Computed values

HSE06 run on HfSiO4 (space group I41/amd), vanadium (V, which isn't a vacancy) on Si's site finished: distance from the V atom to its nearest neighbour, O (charge -2) = 1.89 Å, displacement of the V atom from the lattice site (charge -2) = 0.00 Å